Computed values

| formula | space group | system | theory | remark | result |
|---|---|---|---|---|---|
| Ga2MgCa (110) | Fm-3m | 4.9 Å thick film | r2SCAN | - | mean nearest-neighbour distance 2.828 Å; slab thickness between the outermost nuclei 3.506 Å; minimum atomic pair distance r_min 2.639 Å |
| CoFeTi2Sb2 (110) | I-42d | 4.1 Å thick film | PBEsol | - | mean nearest-neighbour distance 2.209 Å; slab thickness between the outermost nuclei 2.569 Å; minimum atomic pair distance r_min 1.993 Å |
| AlIrMn2 (110) | F-43m | 8.3 Å thick film | r2SCAN | - | mean nearest-neighbour distance 2.589 Å; slab thickness between the outermost nuclei 6.943 Å; minimum atomic pair distance r_min 2.515 Å |
| LaCsTe2 (11-20) | R3m | 9.3 Å thick film | HSE06 | - | mean nearest-neighbour distance 3.261 Å; slab thickness between the outermost nuclei 7.723 Å; minimum atomic pair distance r_min 3.054 Å |
| Al2ScSi2 (11-20) | P-3m1 | 10.3 Å thick film | r2SCAN | - | mean nearest-neighbour distance 2.531 Å; slab thickness between the outermost nuclei 8.588 Å; minimum atomic pair distance r_min 2.451 Å |
| ZnRh3Hf4 (100) | I4/mmm | 11.6 Å thick film | r2SCAN | - | mean nearest-neighbour distance 2.694 Å; minimum atomic pair distance r_min 2.569 Å |
| ordered Hg0.2Zn0.8S0.6Se0.4 (100) | Imm2 | 3.9 Å thick film | HSE06 | - | mean nearest-neighbour distance 2.322 Å; slab thickness between the outermost nuclei 2.689 Å; minimum atomic pair distance r_min 2.250 Å |
| vanadium (111) | Im-3m | 16.2 Å thick film | r2SCAN | - | mean nearest-neighbour distance 2.461 Å; slab thickness between the outermost nuclei 14.79 Å; minimum atomic pair distance r_min 2.268 Å |
| Rb2CoO3 | Cmce | (110) surface, 7.8 Å film | PBEsol | not the ground state | mean nearest-neighbour distance 2.044 Å; slab thickness between the outermost nuclei 7.560 Å; minimum atomic pair distance r_min 1.634 Å |
| AlGa2Ni3 (110) | P4/mmm | 4.0 Å thick film | r2SCAN | - | mean nearest-neighbour distance 2.462 Å; slab thickness between the outermost nuclei 2.350 Å; minimum atomic pair distance r_min 2.436 Å |
| AuCrTe2 | R-3m | (10-10) surface, 4.6 Å film | PBEsol | - | mean nearest-neighbour distance 2.599 Å; slab thickness between the outermost nuclei 3.985 Å; minimum atomic pair distance r_min 2.559 Å |
| PtRu2Ti3 (110) | P4/mmm | 6.6 Å thick film | r2SCAN | - | mean nearest-neighbour distance 2.581 Å; slab thickness between the outermost nuclei 4.541 Å; minimum atomic pair distance r_min 2.470 Å |
| BaSI (010) | C2/m | 6.4 Å thick film | HSE06 | - | mean nearest-neighbour distance 2.858 Å; slab thickness between the outermost nuclei 4.264 Å; minimum atomic pair distance r_min 2.099 Å |
| Al2GaAs3 (11-20) | P3m1 | 4.0 Å thick film | r2SCAN | - | mean nearest-neighbour distance 2.385 Å; slab thickness between the outermost nuclei 2.457 Å; minimum atomic pair distance r_min 2.382 Å |
| Cu5Pd6Ta | - | slab model of the (010) surface, thickness ≈ 12 Å, indexed as {110} in the underlying tetragonal cell, Au substituted for the outermost Cu | PBEsol | - | mean nearest-neighbour distance 2.610 Å; out-of-plane distance between the outermost atoms 10.19 Å; shortest interatomic distance between a substituted site and the remainder of the film 2.616 Å |
| Y2ZnIn | - | (110) film, about 10 Å thick, with Al for the outermost In | PBEsol | - | mean nearest-neighbour distance 3.066 Å; out-of-plane distance between the outermost atoms 7.689 Å; shortest interatomic distance between a substituted site and the remainder of the film 3.145 Å |
| SnPb4SeTe4 (110) | I4mm | 12.7 Å thick film | HSE06 | - | mean nearest-neighbour distance 2.994 Å; slab thickness between the outermost nuclei 9.850 Å; minimum atomic pair distance r_min 2.826 Å |
| NiRu2GeSi2 (110) | P4/mmm | 8.4 Å thick film | r2SCAN | - | mean nearest-neighbour distance 2.441 Å; slab thickness between the outermost nuclei 7.031 Å; minimum atomic pair distance r_min 2.353 Å |
| SnZn5Ca6 (001) | Immm | 7.7 Å thick film | r2SCAN | - | mean nearest-neighbour distance 3.124 Å; slab thickness between the outermost nuclei 5.337 Å; minimum atomic pair distance r_min 3.033 Å |
| zinc telluride (010) | Pmmn | 13.2 Å thick film | HSE06 | - | mean nearest-neighbour distance 2.635 Å; slab thickness between the outermost nuclei 11.15 Å; minimum atomic pair distance r_min 2.602 Å |
| PbSn2Te3 | Immm | (010) surface, 15.9 Å film | HSE06 | - | mean nearest-neighbour distance 3.062 Å; slab thickness between the outermost nuclei 12.84 Å; minimum atomic pair distance r_min 2.985 Å |
| CoLaSr (001) | Cmcm | 9.8 Å thick film | r2SCAN | - | mean nearest-neighbour distance 2.778 Å; slab thickness between the outermost nuclei 8.646 Å; minimum atomic pair distance r_min 2.332 Å |
| CdLi2Ge (110) | Fm-3m | 9.0 Å thick film | r2SCAN | - | mean nearest-neighbour distance 2.778 Å; slab thickness between the outermost nuclei 7.691 Å; minimum atomic pair distance r_min 2.736 Å |
| Fe4NbHf5 (101) | P4/mmm | 6.1 Å thick film | PBEsol | - | mean nearest-neighbour distance 2.455 Å; slab thickness between the outermost nuclei 5.658 Å; minimum atomic pair distance r_min 2.239 Å |